First-principles data

r²SCAN gives a bromine atom occupying a sulfur lattice site (site 2 of 3) in wurtz-stannite Ag2CdGeS4 (1 in every 16 substituted) a lattice constant a of 7.769 Å, a lattice constant b of 7.103 Å, a lattice constant c of 6.789 Å, a mean distance from the doped site to its 4 nearest neighbours of 2.809 Å and a change in volume per atom of 1.850 %.

r²SCAN predicts that a tin atom occupying a manganese lattice site in Ca3MnNiO6 (R-3c, rhombohedral) (1 in every 4 substituted) (remark: not the ground state) has a lattice constant a of 9.186 Å, a lattice constant c of 10.59 Å, a mean distance from the doped site to its 6 nearest neighbours of 2.035 Å and a change in volume per atom of 2.737 %.